Calculated properties

formula; symmetry; case; functional; result
CuHg3AlO5; P21; -; r2SCAN; E_form -1.15 eV per atom
monoclinic Mo2O5; #12; (001) slab; r2SCAN+U; ionisation energy 7.72 eV